Q: What does r2SCAN meta-GGA give for monoclinic LiRuO3 [P21/m]?
A: The formation enthalpy is -1.3 eV atom⁻¹.

Q: What does HSE06 hybrid DFT give for trigonal LaMgNi2Ga2 [P-3m1] (P = 3 GPa)?
A: The calculated energy gap is 0.0 eV.

Task: estimate the GGA-PBEsol result for tetragonal digallium pentatelluride [I4/m] (+1.2% strain applied along the [001] axis) (remark: doubtful).
Answer: relative permittivity εr (electronic contribution, averaged over directions) 17.08 and mean long-wavelength refractive index 4.133

Q: What does r2SCAN meta-GGA give for tetragonal Be2CdPbSe4 [I-4]?
A: The formation enthalpy is -0.7 eV atom⁻¹.